First-principles data

[r2SCAN with a full core hole] amorphous In-Ga-Zn oxide (In:Ga:Zn = 2:3:1), O atom (of a hydroxyl; neighbours Ga at 2.03 Å (which has 5 O), Ga at 2.05 Å (6 O), Ga at 2.28 Å (6 O); H at 0.978 Å; 0.98 Å from the defect) at interstitial H (charge +1; as a hydroxyl; nearest metals Ga at 2.4 Å, Ga at 2.5 Å, In at 2.7 Å, Ga at 2.9 Å and Ga at 3.0 Å) (remark: such values missed their lab check; a learned potential made the glass): defect-induced shift of the same atom's O K-edge onset = 1.58 eV, shift in the center of gravity of the O K-edge absorption relative to the same atom without the defect = 0.52 eV
[LAK on r2SCAN geometries] amorphous multicomponent oxide with In, Ga and Zn cations in a mole ratio of 2:1:1, O atom (bonded to 1 In, 1 Ga and 2 Zn; 3.09 Å from the defect) at an O vacancy (charge 0; the missing O was bonded to 3 In and 1 Zn; nearest metals In at 1.8 Å, Zn at 2.1 Å, In at 2.3 Å, In at 2.3 Å and Ga at 3.3 Å) (remark: such values missed their lab check; a learned potential made the glass): ¹⁷O quadrupole coupling constant (C_Q) = 3.81 MHz
[r2SCAN ΔSCF on r2SCAN+rVV10 geometries] clean (111) surface of copper, C atom (bonded to 3 H and C) of intact adsorbed HNEtMe, coverage 1.14 × 10¹⁴ cm⁻² (remark: its lab check passed, but had no case like this; the hole is probably overscreened in this small cell): C 1s binding energy (referenced to the Fermi level, calibrated to one measured line) = 284.93 eV
[RPBE + harmonic transition-state theory on rescaled rev-vdW-DF2 geometries and vibrations] out-diffusion of C at the C54-TiSi2(131) surface terminated by both Si and Ti, axes a < b < c, 1.4 C atoms/nm², from its most stable site 2.15 to 4.3 Å deep to that up to 2.15 Å deep (remark: not checked against measurements): log₁₀[k(200 °C)/s⁻¹] = 7.1, log₁₀[k(300 °C)/s⁻¹] = 8.1, log₁₀[k(400 °C)/s⁻¹] = 8.9
[r2SCAN+rVV10] α-cristobalite SiO2(101) surface with 4.9 single silanol groups per nm², band of the Si-O stretch of OH bonded to Si (mixed with the motion of the slab's own bonds; the lower in wavenumber of 2 such; 2 modes per cell) at the reacting site after the step O-H* + SiMe3(OMe) → O-SiMe2(OMe)* + CH4, 1.6 nm² surface cell (remark: such values missed their lab check in r2SCAN+rVV10; the product may have lower forms): harmonic freq. (intensity-weighted avg.) = 934 cm^-1, harmonic frequency ω of the deuterated analog (D for H) = 903 cm^-1
[r2SCAN+rVV10] otherwise hydrogen-terminated diamond(111), reaction BH3(g) → BH2* + H* (dissociative adsorption) at two neighbouring top atoms (bare C and bare C), 0.88 nm² supercell (remark: a structure isn't fully relaxed; its electronic state is in doubt): zero-point vibrational energy (ZPVE) correction to the reaction energy of the product relative to the separated reactants = 0.24 eV
[DD-r2SCAN + one-dimensional multiphonon theory with HSE06 coupling] cubic Sc2O3 (space group Ia-3), Al on Sc's site, on the Sc site with 6 O neighbours at a mean 2.12 Å, net spin 1 μB at charge +1 and 0 μB at charge 0, in a metastable form at charge 0 (remark: from an extrapolated curve; near or past the s-wave limit, so it only shows fast capture; such values missed their lab check badly, and real capture can be far faster): hole-capture cross section of the 0 charge state at 300 K, direct multiphonon process = 1.4e-14 cm²
[RPBE//r2SCAN+rVV10] clean Si(001)-2×1, reaction B2H6(g) → BH3* + BH3* (dissociative adsorption; the two halves go to opposite ends of two neighbouring dimers) at whichever two nearby dimer atoms give the lowest path (bare Si and bare Si), 2.36 nm² cell (remark: not checked against measurements): energy of reaction, from isolated reactants to product = -0.72 eV
[RPBE//rev-vdW-DF2] H2* on hfac-precovered Rh(211) (2.2 hfac/nm²), 1.78 nm² cell, hfac: hexafluoroacetylacetonate (remark: the same calculation in rev-vdW-DF2 missed its lab check on clean surfaces; it may split as it lands; the search may have missed a lower arrangement of the layer): energy of adsorption (negative = exothermic) = 0.12 eV
[rev-vdW-DF2//r2SCAN+rVV10] H-covered AlN(0001)-2×2 with N adatoms, reaction B(C2H5)3(g) + H* → B(C2H5)2* + C2H6(g) (exchange with a surface group; the molecule's C atom bonds to the surface group's H atom, and the rest of the molecule stays on the surface) at a surface N adatom, cell area 1.00 nm² (remark: not checked against measurements; includes a rearrangement of the surface): reactant Ead (negative for exothermic adsorption) = -1.14 eV
[r2SCAN] amorphous InGaZnO4 of low density (4.75 g/cm³), Ga atom (bonded to 4 O; 2.35 Å from the defect) at two interstitial H from a split H2 (charge 0; as one H on metal and a hydroxyl; the metals nearest to either H are Zn at 1.9 Å, In at 1.9 Å, Ga at 2.4 Å, In at 2.5 Å and Zn at 3.2 Å) (remark: not checked against measurements; a learned potential made the glass; with the core hole its sign may differ): initial-state contribution to the Ga 1s binding energy shift from the average over Ga atoms in the defect-free film = 0.66 eV, initial-state Ga 1s core-level binding energy shift relative to the same atom in the defect-free structure = 0.84 eV
[rev-vdW-DF2] bare β-Mo2N(001), ordered monolayer of the thiol C12H26S (R-SH → RS* + ½ H2, R = dodecyl), 3.69 molecules per nm², 2 per cell (remark: r2SCAN+rVV10's magnetism here may be an artefact): tail gauche bond count = 0 per cell, average number of molecule–surface bonds = 3 per molecule, mean molecule–substrate sulfur–molybdenum bond distance = 2.57 Å
[PBEsol ΔSCF on r2SCAN+rVV10 geometries] hydroxylated α-Al2O3(0001), with 15.3 bridging OH per nm², C atom (in a molecule with no bond to the surface; bonded to O and 2 C; one of 2 alike) of intact adsorbed 2,2,6,6-tetramethyl-3,5-heptanedione (enol), coverage 0.73 per nm² (remark: not checked against measurements; less sure, as electrons probably drifted into a level that the hole pulls down): core-level C 1s binding-energy shift (relative to C bonded to O and 2 C in gaseous Hthd, a mean over 2 such atoms) = -0.43 eV
[rev-vdW-DF2] fcc Ir(111) / one sheet of h-BN / fcc Ir(111) junction, listed from the bottom up, matched at 13:16:13 surface cells, strained by up to 1.2%, each crystal's close-packed rows turned from the last one's by 14° then 14°, the two leads twinned, taking the sheet's zigzag rows (remark: the same calculation in r2SCAN missed its lab check; an idealized interface): work of adhesion (between the lower Ir and the h-BN) = 0.47 J/m²
[r2SCAN molecular dynamics] reconstructed bare monoclinic HfO2(001) with O then replaced by S at 8.5 per nm², recoil ejection of HfS4 from the surface, collective outward surface-normal recoil of 17.59 eV on HfS4 with its co-shared ligands, 2 Hf-O and 7 S-Hf substrate bonds, Hf 1.38 Å below the highest atom, 1.06 nm² cell, 0 K, one trajectory, ejecta = kicked atoms and ligands that came along, less those that separated: fragment magnetic moment from atomic-sphere integration, t = 16.07 fs = 0.00 μ_B, fragment magnetic moment from atomic-sphere integration, t = 35.16 fs = 0.00 μ_B, fragment magnetic moment from atomic-sphere integration, t = 57.25 fs = 0.00 μ_B, fragment magnetic moment from atomic-sphere integration, t = 86.79 fs = 0.00 μ_B, fragment magnetic moment from atomic-sphere integration, t = 119.79 fs = 0.00 μ_B, fragment magnetic moment from atomic-sphere integration, t = 140.79 fs = 0.00 μ_B
[optB88-vdW//rev-vdW-DF2] CH2OH on Mo(321) in the presence of preadsorbed Cp (2.4 × 10¹⁴ cm⁻²), supercell area of 1.67 nm² (remark: the same calculation in rev-vdW-DF2 missed its lab check on clean surfaces; the layer has a lower arrangement that the search missed; the clean surface's cell may differ in width): ΔE_ads relative to the clean surface (positive = weaker adsorption) = 0.59 eV